Calculated properties

Cu$_{2}$AuGa intermetallic (Pmmn) by r²SCAN → average partial charge on copper by Bader partitioning 0.12 e, average partial charge on gold by Bader partitioning -0.72 e, average partial charge on gallium by Bader partitioning 0.48 e
barium copper molybdenum fluoride (Ba$_{2}$CuMo$_{2}$F$_{14}$) (C2/c) by r2SCAN+U → average partial charge on barium by Bader partitioning 1.78 e, average partial charge on copper by Bader partitioning 1.39 e, average partial charge on molybdenum by Bader partitioning 2.61 e, average partial charge on fluorine by Bader partitioning -0.73 e
Rb2AlTe3O12 (R-3m) by r²SCAN → average partial charge on rubidium by Bader partitioning 0.91 e, average partial charge on aluminum by Bader partitioning 2.61 e, average partial charge on tellurium by Bader partitioning 3.50 e, average partial charge on oxygen by Bader partitioning -1.24 e
skutterudite-type NiP$_{3}$ by r²SCAN → average partial charge on nickel by Bader partitioning 0.21 e, average partial charge on phosphorus by Bader partitioning -0.07 e
AlH5C6OCl2 (P-1) by r2SCAN+rVV10 → average partial charge on aluminum by Bader partitioning 2.51 e, average partial charge on hydrogen by Bader partitioning 0.06 e, average partial charge on carbon by Bader partitioning 0.05 e, average partial charge on oxygen by Bader partitioning -1.50 e, average partial charge on chlorine by Bader partitioning -0.82 e
Pt$_{2}$AgAu$_{4}$ intermetallic (P1) by r²SCAN → average partial charge on platinum by Bader partitioning -0.14 e, average partial charge on silver by Bader partitioning 0.29 e, average partial charge on gold by Bader partitioning 0.00 e
La2SbN (Pnma) by r2SCAN+rVV10 → average partial charge on lanthanum by Bader partitioning 1.68 e, average partial charge on antimony by Bader partitioning -1.64 e, average partial charge on nitrogen by Bader partitioning -1.72 e
sodium manganese plutonium oxide (Na$_{3}$Mn$_{2}$PuO$_{6}$) (C2/m) by r2SCAN+U → average partial charge on sodium by Bader partitioning 0.87 e, average partial charge on manganese by Bader partitioning 1.48 e, average partial charge on plutonium by Bader partitioning 2.50 e, average partial charge on oxygen by Bader partitioning -1.34 e
bismuth aluminum selenide (BiAlSe$_{3}$) (Ama2) by r2SCAN+rVV10 → average partial charge on bismuth by Bader partitioning 1.18 e, average partial charge on aluminum by Bader partitioning 2.20 e, average partial charge on selenium by Bader partitioning -1.13 e
Ni$_{14}$GaSn intermetallic (P4/mmm) by r²SCAN → average partial charge on nickel by Bader partitioning -0.07 e, average partial charge on gallium by Bader partitioning 0.42 e, average partial charge on tin by Bader partitioning 0.56 e
CaAu$_{4}$ZnGa$_{2}$ intermetallic (R$\bar{3}$m) by r²SCAN → average partial charge on calcium by Bader partitioning 1.46 e, average partial charge on gold by Bader partitioning -0.77 e, average partial charge on zinc by Bader partitioning 0.65 e, average partial charge on gallium by Bader partitioning 0.48 e
GeLa$_{3}$Te$_{2}$ (C2/c) by r2SCAN+rVV10 → average partial charge on lanthanum by Bader partitioning 1.55 e, average partial charge on germanium by Bader partitioning -1.91 e, average partial charge on tellurium by Bader partitioning -1.37 e
lithium copper mercury fluoride (Li$_{2}$CuHgF$_{8}$) (C2/m) by r²SCAN → average partial charge on lithium by Bader partitioning 0.93 e, average partial charge on copper by Bader partitioning 1.63 e, average partial charge on mercury by Bader partitioning 1.61 e, average partial charge on fluorine by Bader partitioning -0.64 e
sodium europium cobalt hydride (NaEuCoH$_{6}$) (F$\bar{4}$3m) by r²SCAN → average partial charge on sodium by Bader partitioning 0.85 e, average partial charge on europium by Bader partitioning 1.54 e, average partial charge on cobalt by Bader partitioning 0.36 e, average partial charge on hydrogen by Bader partitioning -0.46 e
cesium rubidium mercury bromide (CsRbHgBr$_{4}$) (P2$_{1}$/m) by r2SCAN+rVV10 → average partial charge on cesium by Bader partitioning 0.86 e, average partial charge on rubidium by Bader partitioning 0.86 e, average partial charge on mercury by Bader partitioning 0.63 e, average partial charge on bromine by Bader partitioning -0.59 e
Na$_{3}$O$_{8}$P$_{2}$Y (C2/m) by r²SCAN → average partial charge on sodium by Bader partitioning 0.89 e, average partial charge on yttrium by Bader partitioning 2.34 e, average partial charge on phosphorus by Bader partitioning 3.87 e, average partial charge on oxygen by Bader partitioning -1.59 e
Ca$_{2}$LaAu$_{2}$ intermetallic (Pmmn) by r²SCAN → average partial charge on calcium by Bader partitioning 1.31 e, average partial charge on lanthanum by Bader partitioning 1.37 e, average partial charge on gold by Bader partitioning -1.99 e
B$_{4}$Dy$_{2}$O$_{9}$ (P$\bar{1}$) by r²SCAN → average partial charge on dysprosium by Bader partitioning 2.28 e, average partial charge on boron by Bader partitioning 2.43 e, average partial charge on oxygen by Bader partitioning -1.59 e
TaAu$_{5}$ intermetallic (C2/m) by r²SCAN → average partial charge on tantalum by Bader partitioning 1.40 e, average partial charge on gold by Bader partitioning -0.28 e
CaMg$_{5}$Au$_{6}$ intermetallic (P2/m) by r²SCAN → average partial charge on calcium by Bader partitioning 1.38 e, average partial charge on magnesium by Bader partitioning 1.61 e, average partial charge on gold by Bader partitioning -1.57 e
Rb2Sb4S7 (P21/c) by r2SCAN+rVV10 → average partial charge on rubidium by Bader partitioning 0.84 e, average partial charge on antimony by Bader partitioning 1.19 e, average partial charge on sulfur by Bader partitioning -0.92 e
Ba$_{3}$Ga$_{8}$Sn$_{3}$ intermetallic (C2/m) by r²SCAN → average partial charge on barium by Bader partitioning 1.19 e, average partial charge on gallium by Bader partitioning -0.28 e, average partial charge on tin by Bader partitioning -0.44 e
C9H11BBrF4FeO2Sb (P-1) by r2SCAN+rVV10 → average partial charge on iron by Bader partitioning 0.73 e, average partial charge on antimony by Bader partitioning 1.40 e, average partial charge on hydrogen by Bader partitioning 0.11 e, average partial charge on boron by Bader partitioning 2.52 e, average partial charge on carbon by Bader partitioning 0.05 e, average partial charge on oxygen by Bader partitioning -1.19 e
La$_{3}$Pt$_{8}$Cu intermetallic (R3m) by r²SCAN → average partial charge on lanthanum by Bader partitioning 1.62 e, average partial charge on platinum by Bader partitioning -0.62 e, average partial charge on copper by Bader partitioning 0.11 e